Computed values

trigonal GaTaZrC [P3m1, No. 156] was studied in DFT (PBEsol), where its calculated band gap Eg equals 0.00 eV.
Within MACE-MPA-0 (machine-learned potential), orthorhombic Al4AuNiSr2 [Amm2, No. 38] (-2% equibiaxial strain in (001)) is found to have an energy relative to the unstrained structure of 8.892 meV/atom and an average in-plane stress (σxx + σyy)/2 (tensile > 0) of -3.308 GPa.